First-principles data

Formula; Symmetry; Functional; Result
Pt2Cu2Au3; P-1; r2SCAN; "ε2^inter(3 eV) 10; ε2^inter(5 eV) 5.5"
V2MoRh; P4/mmm; r2SCAN; "ε2^inter(0.5 eV) 76; ε2^inter(0.75 eV) 83; ε2^inter(1 eV) 51; ε2^inter(1.25 eV) 43; ε2^inter(1.5 eV) 57; ε2^inter(2 eV) 35"
Y3Au3Zn8; C2/m; r2SCAN; "ε2^inter(0.5 eV) 90; ε2^inter(0.75 eV) 60; ε2^inter(1 eV) 42; ε2^inter(1.25 eV) 35; ε2^inter(1.5 eV) 31; ε2^inter(2 eV) 17"
Ag5PdTe6; C2/m; r2SCAN+rVV10; "ε2^inter(3 eV) 3.3; ε2^inter(5 eV) 6.5"
Ca2Pd5Ge2; P4/mmm; r2SCAN; "ε2^inter(3 eV) 8.2; ε2^inter(5 eV) 5.5"
BaMgRhAl2; P4/mmm; r2SCAN; "ε2^inter(3 eV) 18; ε2^inter(5 eV) 5.8"
CeIr5; P6/mmm; r2SCAN; "ε2^inter(3 eV) 15; ε2^inter(5 eV) 9.5"
Hf5Si3N; P63/mcm; r2SCAN; "ε2^inter(0.5 eV) 46; ε2^inter(0.75 eV) 34; ε2^inter(1 eV) 27; ε2^inter(1.25 eV) 21; ε2^inter(1.5 eV) 18; ε2^inter(2 eV) 18"